Calculated properties

When 1-octanethiol adsorbed on bare W(110) (1.48 nm² cell) is calculated with transition-state theory on optB88-vdW//r²SCAN+rVV10 (remark: not checked against measurements), the Arrhenius E_a for molecular desorption at 250 °C is 2.28 eV, the base-10 logarithm of the rate constant for desorption of the intact molecule in s⁻¹ at 150 °C is -7.1, the base-10 logarithm of the rate constant for desorption of the intact molecule in s⁻¹ at 250 °C is -1.8, the base-10 logarithm of the rate constant for desorption of the intact molecule in s⁻¹ at 350 °C is 1.7 and the base-10 logarithm of the rate constant for desorption of the intact molecule in s⁻¹ at 450 °C is 4.2.
When bis(ethylcyclopentadienyl)ruthenium adsorbed on a full inhibitor layer of acetic acid (bound by AcOH + OH* → C2H3O2* + H2O; 3.9 per nm²) on amorphous Ta2O5 film surface with an areal OH density of 4.7/nm² (1.27 nm² cell) is calculated with transition-state theory on rev-vdW-DF2//r²SCAN+rVV10 (remark: not checked against measurements; one patch of a glass that a learned potential made; the slab has a lower form; with estimated vibrations), the Arrhenius E_a for molecular desorption at 250 °C is 0.60 eV, the base-10 logarithm of the rate constant for desorption of the intact molecule in s⁻¹ at 150 °C is 11.1 and the base-10 logarithm of the rate constant for desorption of the intact molecule in s⁻¹ at 250 °C is 12.5.
When tetrakis(dimethylamido)molybdenum adsorbed on methyl-terminated amorphous SiO2 with residual OH (2.8 Si-CH3 and 1.4 OH per nm²), a model of SiOCH (1.45 nm² cell) is calculated with transition-state theory on HSE06-D3(BJ)//r²SCAN+rVV10 (remark: not checked against measurements; one patch of a glass that a learned potential made; the slab may have a lower form), the Arrhenius E_a for molecular desorption at 250 °C is 0.94 eV, the base-10 logarithm of the rate constant for desorption of the intact molecule in s⁻¹ at 150 °C is 7.3, the base-10 logarithm of the rate constant for desorption of the intact molecule in s⁻¹ at 250 °C is 9.5, the base-10 logarithm of the rate constant for desorption of the intact molecule in s⁻¹ at 350 °C is 10.9 and the base-10 logarithm of the rate constant for desorption of the intact molecule in s⁻¹ at 450 °C is 11.9.
We ran transition-state theory on HSE06-D3(BJ)//r²SCAN+rVV10 on ethanethiol adsorbed on amorphous Al2O3 film surface with an areal OH density of 7.2/nm² (1.11 nm² cell) (remark: not checked against measurements; one patch of a glass that a learned potential made; the slab has a lower form) and found that its Arrhenius E_a for molecular desorption at 250 °C is 0.77 eV, its base-10 logarithm of the rate constant for desorption of the intact molecule in s⁻¹ at 150 °C is 7.9, its base-10 logarithm of the rate constant for desorption of the intact molecule in s⁻¹ at 250 °C is 9.7, its base-10 logarithm of the rate constant for desorption of the intact molecule in s⁻¹ at 350 °C is 10.8 and its base-10 logarithm of the rate constant for desorption of the intact molecule in s⁻¹ at 450 °C is 11.7.
We ran transition-state theory on rev-vdW-DF2//r²SCAN+rVV10 on bis(cyclopentadienyl)ruthenium adsorbed on Ru(0001) + (2×2)-O_hcp at θ = 1/4 (1.01 nm² cell) (remark: not checked against measurements) and found that its Arrhenius E_a for molecular desorption at 250 °C is 0.81 eV, its base-10 logarithm of the rate constant for desorption of the intact molecule in s⁻¹ at 150 °C is 7.0, its base-10 logarithm of the rate constant for desorption of the intact molecule in s⁻¹ at 250 °C is 8.9, its base-10 logarithm of the rate constant for desorption of the intact molecule in s⁻¹ at 350 °C is 10.1 and its base-10 logarithm of the rate constant for desorption of the intact molecule in s⁻¹ at 450 °C is 11.0.
When trimethoxy(phenyl)silane adsorbed on TiN(100) (clean surface) (1.16 nm² cell) is calculated with transition-state theory on r²SCAN+rVV10 (remark: not checked against measurements; crowded by its periodic images), the Arrhenius E_a for molecular desorption at 250 °C is 2.42 eV, the log10 of the prefactor of molecular desorption in s⁻¹ at 250 °C is 22.8, the base-10 logarithm of the rate constant for desorption of the intact molecule in s⁻¹ at 150 °C is -6.1, the base-10 logarithm of the rate constant for desorption of the intact molecule in s⁻¹ at 250 °C is -0.5, the base-10 logarithm of the rate constant for desorption of the intact molecule in s⁻¹ at 350 °C is 3.2 and the base-10 logarithm of the rate constant for desorption of the intact molecule in s⁻¹ at 450 °C is 5.8.
We ran transition-state theory on HSE06-D3(BJ)//r²SCAN+rVV10 on (1-ethyl-1,4-cyclohexadiene)(ethylbenzene)ruthenium adsorbed on a full inhibitor layer of acetic acid (bound by AcOH + NH2* → C2H3O2* + NH3; 4.3 per nm²) on NH2/NH-terminated amorphous Si3N4 (4.3 NH2/nm², 4.3 NH/nm²) (1.16 nm² cell) (remark: not checked against measurements; crowded by its periodic images; one patch of a glass that a learned potential made; the slab has a lower form; with estimated vibrations) and found that its Arrhenius E_a for molecular desorption at 250 °C is 0.85 eV, its base-10 logarithm of the rate constant for desorption of the intact molecule in s⁻¹ at 150 °C is 8.9, its base-10 logarithm of the rate constant for desorption of the intact molecule in s⁻¹ at 250 °C is 10.9 and its base-10 logarithm of the rate constant for desorption of the intact molecule in s⁻¹ at 350 °C is 12.2.
When HfI4 adsorbed on a full inhibitor layer of butanethiol (bound by BuSH + OH* → C4H9S* + H2O; 3.3 per nm²) on amorphous HfO2 film surface with an areal OH density of 6.7/nm² (1.19 nm² cell) is calculated with transition-state theory on ωB97M-V//r²SCAN+rVV10 (remark: not checked against measurements; one patch of a glass that a learned potential made; with estimated vibrations), the Arrhenius E_a for molecular desorption at 250 °C is 1.57 eV, the base-10 logarithm of the rate constant for desorption of the intact molecule in s⁻¹ at 150 °C is 0.1, the base-10 logarithm of the rate constant for desorption of the intact molecule in s⁻¹ at 250 °C is 3.7 and the base-10 logarithm of the rate constant for desorption of the intact molecule in s⁻¹ at 350 °C is 6.1.
We ran transition-state theory on r²SCAN+rVV10 on tetrakis(dimethylamido)hafnium adsorbed on a full inhibitor layer of trimethoxy(propyl)silane (bound by Si(nPr)(OMe)3 → SiC5H13O2* + CH2O* + ½ H2; 2.0 per nm²) on bare Mo(110) (1.54 nm² cell) (remark: not checked against measurements; with estimated vibrations) and found that its Arrhenius E_a for molecular desorption at 250 °C is 0.67 eV, its log10 of the prefactor of molecular desorption in s⁻¹ at 250 °C is 19.1, its base-10 logarithm of the rate constant for desorption of the intact molecule in s⁻¹ at 150 °C is 11.0 and its base-10 logarithm of the rate constant for desorption of the intact molecule in s⁻¹ at 250 °C is 12.6.
We ran transition-state theory on r²SCAN+rVV10 on MoOCl4 adsorbed on amorphous TiO2 film surface with an areal OH density of 4.1/nm² (1.46 nm² cell) (remark: not checked against measurements; one patch of a glass that a learned potential made) and found that its Arrhenius E_a for molecular desorption at 250 °C is 1.13 eV, its log10 of the prefactor of molecular desorption in s⁻¹ at 250 °C is 17.9, its base-10 logarithm of the rate constant for desorption of the intact molecule in s⁻¹ at 150 °C is 4.4, its base-10 logarithm of the rate constant for desorption of the intact molecule in s⁻¹ at 250 °C is 7.0, its base-10 logarithm of the rate constant for desorption of the intact molecule in s⁻¹ at 350 °C is 8.7 and its base-10 logarithm of the rate constant for desorption of the intact molecule in s⁻¹ at 450 °C is 9.9.
When (cyclopentadienyl)tris(dimethylamido)hafnium adsorbed on a full inhibitor layer of methanesulfonic acid (bound by MeSO3H → CH3SO3* + ½ H2; 5.4 per nm²), less one molecule per cell, on clean copper (111) surface (1.48 nm² cell) is calculated with transition-state theory on optB88-vdW//r²SCAN+rVV10 (remark: not checked against measurements; the reference layer relaxed to a lower form; with estimated vibrations), the Arrhenius E_a for molecular desorption at 250 °C is 0.94 eV, the base-10 logarithm of the rate constant for desorption of the intact molecule in s⁻¹ at 150 °C is 7.9, the base-10 logarithm of the rate constant for desorption of the intact molecule in s⁻¹ at 250 °C is 10.0 and the base-10 logarithm of the rate constant for desorption of the intact molecule in s⁻¹ at 350 °C is 11.5.